First-principles data

When Zn₃AuInO₅ in P3m1 is calculated with r²SCAN (remark: the crystal is unstable), the energy to give off solid Zn is 2.88 eV per Zn atom.
When Zn2AuInO4 in R3m is calculated with r²SCAN (remark: the crystal is unstable), the energy to give off solid Zn is 2.86 eV per Zn atom.